* gaseous SrH2, name: strontium dihydride: ωB97M-V//ωB97X-D3(BJ) (remark: not checked against measurements) first vertical ionization energy 7.79 eV, adiabatic IP (cation undergoes rearrangement) 5.52 eV, vertical EA 0.44 eV, adiabatic EA 0.54 eV, vertical photodetachment energy of the anion 0.62 eV
* bare, unpassivated NiSi(010) (space group No. 62, Pnma setting, b shortest), surface Si atom (bonded to 4 Ni and Si, and to I of the adsorbate; level with the adsorbate-free surface's top heavy atom; one of 2 alike) beside reacted SiI4 (split into I2Si (on Ni and Si) and 2 × I (on Ni and Si)), coverage 0.89 per nm²: RPBE ΔSCF on r2SCAN+rVV10 geometries (remark: its lab check passed, but had no case like this; the thin slab distorts; the surface is metastable, as it has a lower form; other products may be lower) Fermi-referenced Si 2p3/2 XPS binding energy calibrated to a single measured peak 99.70 eV, ΔBE(Si 2p3/2) vs. the substrate peak 0.02 eV
* amorphous oxide of In and Ga in the atomic ratio 3:1, H atom (of a hydroxyl; nearest O at 0.984 and 1.92 Å; its O has In at 2.12 Å (which has 5 O), In at 2.23 Å (6 O), In at 2.25 Å (6 O)) at interstitial H (charge -1; as a hydroxyl; nearest metals In at 2.6 Å, In at 2.6 Å, In at 2.6 Å, In at 2.8 Å and In at 3.1 Å): HSE06 on r2SCAN geometries (remark: such values missed their lab check, which had only other elements; a learned potential made the glass; it may ionize in a larger cell; metals trap two of the electrons, and in HSE06 such forms are almost never as stable as charge +1; includes a lasting rearrangement of the glass) ²H quadrupole coupling constant C_Q 0.238 MHz, quadrupolar asymmetry 0.02
* InGaZnO₄ (amorphous, quench rate = 270 K/ps), Ga atom (neighbours O at 1.87, 1.87 and 1.87 Å; H at 1.53 Å; nearest metal Zn at 3.02 Å; 1.53 Å from the defect) at an O vacancy holding one H (charge +1; as H on metal; the missing O was bonded to 1 In and 3 Zn; nearest metals Zn at 1.9 Å, Zn at 2.3 Å, In at 2.6 Å, Zn at 2.9 Å and Ga at 3.2 Å): HSE06 ΔSCF on r2SCAN geometries (remark: not checked against measurements; a learned potential made the glass; includes a lasting rearrangement of the glass; without the cell's charged background, about 0.2 eV higher per unit of positive charge) EB(Ga 2p) − ⟨EB(Ga 2p, defect-free film)⟩ -0.81 eV
* bare Mo(110), dicarbonyl(methylcyclopentadienyl)(nitrosyl)molybdenum adsorbed on a full inhibitor layer of acetylacetone (enol) (bound by Hacac → C5H7O2* + ½ H2; 3.3 per nm²), 1.54 nm² cell: r2SCAN+rVV10 shortest distance from the molecule's Mo to an inhibitor's H 3.11 Å, vertical position of the precursor's Mo atom relative to the topmost non-hydrogen atom of the unperturbed layer, positive above 3.0 Å, net charge of the adsorbed molecule by Bader charge analysis -0.02 e
* Ag substituting for S in free-standing monolayer 2H-MoS₂: HSE (remark: such values missed their lab check) ε(+/0) − Ev 0.83 eV, Ec − ε(+/0) 1.39 eV, absolute (+1/0) transition level (vacuum level = 0) -5.54 eV, ε(0/-) − Ev 1.77 eV, Ec − ε(0/-) 0.45 eV, absolute (0/-1) transition level (vacuum level = 0) -4.61 eV
* a-SiO₂ (normal density, bond-switching model), one Kr atom, at one cell's bottleneck, in a ring of 7 Si and 7 O atoms, centred 2.3 Å from the nearest atom of the undisturbed glass, closest contact Kr to O 2.68 Å: r2SCAN on r2SCAN+rVV10 geometries (remark: the same calculation in r2SCAN+rVV10 missed its lab check on average over such films; the glass is a bond-switching model) gas permeation barrier, taken as the maximum insertion energy along the easiest path through the glass with respect to the free gas 1.79 eV, diffusion energy barrier ΔE_diff (top of the easiest pathway through the glass, with the lowest-energy site as zero) 1.65 eV
* Ru(C₂H₄)* → Ru* + C₂H₄* on the Ru(0001) surface: rev-vdW-DF2 (remark: this method missed its lab check) barrier height from the adsorbed reactant to the transition state 0.53 eV
* H diffusion along the Σ11 (113)[11̄0] symmetric tilt grain boundary in fcc Al: GGA-PBEsol (remark: the same calculation in r2SCAN missed its lab check) energy of substitutional H relative to the lowest-energy H configuration there 0.49 eV, excess energy of H on an interstitial site over the most favorable H configuration there 0.00 eV
* Cl substituting for Ni at the coincidence interface of Pnma NiSi(010) with Ta-terminated WC-type TaN(0001), one solute atom per 1.42 nm², matched at 5:19 surface cells, rotated by 7.4°, TaN strained by 3.5% and -3%: GGA-PBEsol (remark: not checked against measurements; an idealized interface, with no sites tried inside the TaN) minimum segregation energy over all sites, relative to a substitutional site in bulk NiSi (negative if bound) -3.16 eV
* ferroelectric orthorhombic hafnium oxide, hydrogen at an interstitial site complexed with hydrogen at an interstitial site, charge +1, spin 1/2, about C1 symmetry, nucleus: Hf with 7 O at 2.03 to 2.27 Å, 4.65 Å from the atom with the most spin: HSE (remark: this charge is never the stable one; the electron may be partly the host's own) atomic spin population (Voronoi partitioning) 0.008 electrons, Ns↑ − Ns↓ in the atom's PAW sphere 0.001 electrons, d contribution to the site's PAW-sphere spin magnetisation 0.007 electrons
* gas-phase reaction MoCl5(NH3) → MoCl5 + NH3: CCSD(T)//PBE0-D3(BJ) bond dissociation enthalpy (BDE) at 298 K 105.5 kJ/mol
* the reaction COOH* → CO2* + H* on Si-terminated tetragonal WSi2(112): rev-vdW-DF2 TS O···H distance (bond cleavage) 1.27 Å, modulus of the imaginary harmonic frequency of the transition structure on a rigid slab 1208 1/cm, total net Bader charge of the adsorbed species in the TS geometry -1.09 e, ZPE difference between transition state and initial state -0.15 eV
* Al2Lu (Fd-3m), Al-Lu divacancy: RPBE (remark: the same calculation in r2SCAN missed its lab check on diffusion in compounds) migration energy barrier 0.67 eV, diffusion activation energy Q, E_f + Em, stoichiometric composition at 300 °C 3.64 eV
* bare (111) face of copper, reaction [C6H13S]* + Ru(EtCp)2 → EtCp* + [C6H13S]Ru(EtCp) (Ru(EtCp)2 = bis(ethylcyclopentadienyl)ruthenium) at a full inhibitor layer of hexanethiol (bound by HexSH → C6H13S* + ½ H2; 6.1 per nm²), less one molecule per cell,, 1.48 nm² cell: rev-vdW-DF2//r2SCAN+rVV10 (remark: not checked against measurements; a lower path may exist; an inhibitor lifts off the surface, over an unknown barrier; from a constrained structure, not a true saddle) transition-state energy referenced to the reactants at infinite separation 5.87 eV, activation energy Ea referenced to the adsorbed state 6.41 eV
* otherwise H-terminated Si(110), reaction AsH2C(CH3)3(g) → AsHC(CH3)3* + H* (dissociative adsorption) at two bonded surface atoms (bare Si and bare Si), 1.25 nm² cell: transition-state theory on HSE06-D3(BJ)//r2SCAN+rVV10 with a CCSD(T) cluster correction (remark: r2SCAN+rVV10 missed its lab check on barriers) log10(k/s⁻¹) from the adsorbed state at 400 °C 8.1, log10(k/s⁻¹) from the adsorbed state at 600 °C 9.3, log10(k/s⁻¹) from the adsorbed state at 800 °C 10.0, log10(k/s⁻¹) from the adsorbed state at 1000 °C 10.5
* isolated H⁰–Re⁰ atom pair, lowest electronic state found, relative to the separate atoms: scalar-relativistic LDA (remark: not checked against measurements; lacks spin-orbit coupling, which matters here) V(r = 1 Å) 6.799 eV, V(r = 1.1 Å) 2.712 eV, V(r = 1.2 Å) 0.164 eV, V(r = 1.3 Å) -1.383 eV, V(r = 1.4 Å) -2.265 eV
* clean C54 TiSi₂(001) surface, surface Ti atom (bonded to 8 Si, and to F of the adsorbate; 0.1 Å above the adsorbate-free surface's top heavy atom; one of 3 alike) beside reacted ClF3 (split into Cl (on Ti) and 3 × F (on Ti)), coverage 0.64 per nm²: PBEsol ΔSCF on r2SCAN+rVV10 geometries (remark: its lab check passed, but had no case like this; the thin slab distorts; the surface is metastable, as it has a lower form; other products may be lower) ΔBE(Ti 2p3/2) vs. the substrate peak 1.11 eV
* 2H-WS₂ (P63/mmc) with a substitutional Ta_W density of 3.7×10²⁰ cm⁻³ (2% of the W sublattice), bulk layered crystal, periodic array of neutral dopants, at the undoped r2SCAN+rVV10 lattice, no spin-orbit coupling: LAK on r2SCAN+rVV10 geometries (remark: the same calculation in HSE06 missed its lab check) Drude optical mass parallel to c for the rigid valence bands of the undoped host with the same number of holes 0.753 m_0, conductivity effective mass perpendicular to c for the undoped host with rigid bands at the same hole concentration 0.665 m_0
* organosilicate glass (SiCOH) with one methyl group to three Si (modelled as Si30C10O55H30), one triplet O2 molecule, at one cell's lowest site, centred 2.93 Å from the nearest atom of the undisturbed glass, closest contact O to H 2.85 Å, at rest: r2SCAN+rVV10 (remark: the glass is a bond-switching model; the search can miss sites where the gas takes an electron or reacts) maximum guest harmonic frequency in the frozen-host approximation 1640 1/cm, ω_harm of the guest (2nd highest mode, fixed host) 100 1/cm, harmonic wavenumber ν̃ of the 3rd highest guest mode in a rigid glass matrix 70 1/cm, ω_harm of the guest (4th highest mode, fixed host) 50 1/cm, ω_harm of the guest (5th highest mode, fixed host) 50 1/cm, ω_harm of the guest (6th highest mode, fixed host) 30 1/cm
* F on O's site in a stack of amorphous Al2O3 between W(110) electrodes with 6.2 more O per nm², 1.8 Å from the electrode's outer plane at interface 1, at a site bonded to 1 Al + 3 W, 8.8×10¹³ per cm²: GGA-PBEsol (remark: one site in one model; the defect moves or rebonds away from this site; not checked against measurements) defect formation energy at the electrode Fermi level, referenced to F₂ and O₂ molecules 0.52 eV
* gas-phase conversion of WF₆ to W(SiH₃)F₅ via silylation by Si₂H₆ with release of SiH₃F: r2SCAN-D4//ωB97X-D3(BJ) (remark: not checked against measurements) ΔHr(T = 298 K) 55.4 kJ/mol
* Al adatom on free-standing monolayer h-BN: HSE (remark: the spin is unsure; such sites, shapes and spins missed their lab check) total spin moment, charge state -1 0.0 μ_B
* Si dangling bond with mixed Ge/O/Si backbonding near the interface of a HfO₂/SiO₂ stack on Si₀.₅Ge₀.₅(001) pseudomorphic to Si, 0.4 Å into the Si0.5Ge0.5 from interface 4, the lower (001) face of Si0.5Ge0.5 against SiO2: r²SCAN (remark: one site in one model; the same calculation in HSE06 failed its lab check on Si and SiC) effective correlation energy U (negative for negative-U behavior), charge state 0 0.70 eV